formula  space group  system  method  remark  result
Zr3TiC  Pm-3m  -  LDA+SOC  -  density of electronic states g(E) within roughly 0.2 eV on either side of the Fermi level 1.255 states/eV per atom
Pt₂Co₃Al  P2/m  -  GGA-PBEsol  -  density of electronic states g(E) within roughly 0.2 eV on either side of the Fermi level 1.257 states/eV per atom; spin polarization near EF -54.43 %; Voigt–Reuss–Hill shear modulus 97.08 GPa; modulus of elasticity (Hill average) 253.2 GPa; maximum local spin moment 1.325 μB; Poisson's ratio from the Hill-averaged bulk and shear moduli 0.304
InAg  P4/nmm  -  LAK  -  density of electronic states g(E) within roughly 0.2 eV on either side of the Fermi level 0.383 states/eV per atom
Ni₄YSi  Cmmm  fixed YNi₄Al cell  DFT-LDA  -  density of electronic states g(E) within roughly 0.2 eV on either side of the Fermi level 0.626 states/eV per atom
SrMn2Sb2  P-3m1  -  GGA-PBEsol  not the ground state  density of electronic states g(E) within roughly 0.2 eV on either side of the Fermi level 1.215 states/eV per atom; spin polarization near EF -51.60 %
AgNO₃  R3̄c  -  GGA-PBEsol  -  density of electronic states g(E) within roughly 0.2 eV on either side of the Fermi level 1.057 states/eV per atom
TiWVC3  P3m1  -  PBEsol+SOC  -  density of electronic states g(E) within roughly 0.2 eV on either side of the Fermi level 0.483 states/eV per atom
rock-salt GaTe  Fm-3m  -2% uniaxial strain along [111]  DFT-LDA  -  density of electronic states g(E) within roughly 0.2 eV on either side of the Fermi level 0.379 states/eV per atom; Fermi velocity averaged over the Fermi surface 11.94 10⁵ m/s; elastic strain energy 1.446 meV/atom; uniaxial normal stress (compression negative) -1.051 GPa
Y2RhAuAl4  Amm2  -  GGA-PBEsol  -  density of electronic states g(E) within roughly 0.2 eV on either side of the Fermi level 0.454 states/eV per atom; Voigt–Reuss–Hill shear modulus 54.40 GPa; modulus of elasticity (Hill average) 138.4 GPa; Poisson's ratio from the Hill-averaged bulk and shear moduli 0.272; aggregate compressional wave velocity VP 5.177 km/s; shear sound speed (polycrystalline) 2.897 km/s
Mo₂VTiO₆  R3  -  GGA-PBEsol  doubtful: it relaxed to a cell whose proportions differ from the given one's by over 8%  density of electronic states g(E) within roughly 0.2 eV on either side of the Fermi level 0.516 states/eV per atom; spin polarization near EF -41.43 %; single-crystal elastic constant C11 228.8 GPa; single-crystal elastic constant C12 231.7 GPa; single-crystal elastic constant C13 218.1 GPa; single-crystal elastic constant C33 432.4 GPa
VIr3  Pm-3m  -  r²SCAN+rVV10  -  density of electronic states g(E) within roughly 0.2 eV on either side of the Fermi level 0.480 states/eV per atom; Fermi velocity averaged over the Fermi surface 5.232 10⁵ m/s; direction-averaged Drude plasma frequency 5.622 eV; mean ρ0 × λ over crystal directions 10.69 10⁻¹⁶ Ω m²
CdNbI₄  C2/m  -  rev-vdW-DF2  -  density of electronic states g(E) within roughly 0.2 eV on either side of the Fermi level 0.756 states/eV per atom
CaYIr2Ga  Imm2  -  optB88-vdW  -  density of electronic states g(E) within roughly 0.2 eV on either side of the Fermi level 0.542 states/eV per atom
IrBa  P6₃/mmc  -  HISS  -  density of electronic states g(E) within roughly 0.2 eV on either side of the Fermi level 0.357 states/eV per atom; Fermi velocity averaged over the Fermi surface 7.936 10⁵ m/s
Ta2NbMoP4  P3m1  -  r2SCAN meta-GGA  -  density of electronic states g(E) within roughly 0.2 eV on either side of the Fermi level 0.299 states/eV per atom
Zn₂AgMg  I4̄m2  -  SOGGA11  -  density of electronic states g(E) within roughly 0.2 eV on either side of the Fermi level 0.280 states/eV per atom; Fermi velocity averaged over the Fermi surface 10.08 10⁵ m/s
IrO₂  P4₂/mnm  ε_biax = -3.6% in the (110) plane, all other strains zero  optB88-vdW  -  density of electronic states g(E) within roughly 0.2 eV on either side of the Fermi level 0.443 states/eV per atom
MgSbS  Pmn21  -  GGA-PBEsol  -  density of electronic states g(E) within roughly 0.2 eV on either side of the Fermi level 0.277 states/eV per atom; Voigt–Reuss–Hill shear modulus 20.78 GPa; modulus of elasticity (Hill average) 55.19 GPa; direction-averaged Drude plasma frequency 3.716 eV; mean ρ0 × λ over crystal directions 25.68 10⁻¹⁶ Ω m²; Poisson's ratio from the Hill-averaged bulk and shear moduli 0.328
TaVC₂  R3̄m  fixed HfTaC₂ cell  rev-vdW-DF2  -  density of electronic states g(E) within roughly 0.2 eV on either side of the Fermi level 0.506 states/eV per atom; Fermi velocity averaged over the Fermi surface 4.043 10⁵ m/s
AgBaSi₃  I4mm  -  mBEEF  -  density of electronic states g(E) within roughly 0.2 eV on either side of the Fermi level 0.209 states/eV per atom
Al₄Au₅Hf  P4/mmm  -  DFT-LDA  -  density of electronic states g(E) within roughly 0.2 eV on either side of the Fermi level 0.401 states/eV per atom
white tin (Sn)  -  uniaxially strained by +1% along [100]  MS-B86bl  -  density of electronic states g(E) within roughly 0.2 eV on either side of the Fermi level 0.465 states/eV per atom; Fermi velocity averaged over the Fermi surface 12.96 10⁵ m/s
TaMoC₂  P3m1  -  DFT-LDA  -  density of electronic states g(E) within roughly 0.2 eV on either side of the Fermi level 0.442 states/eV per atom
Al₂Mo  Pmmn  -  r2SCAN meta-GGA  -  density of electronic states g(E) within roughly 0.2 eV on either side of the Fermi level 0.303 states/eV per atom; direction-averaged Drude plasma frequency 5.582 eV; mean ρ0 × λ over crystal directions 13.36 10⁻¹⁶ Ω m²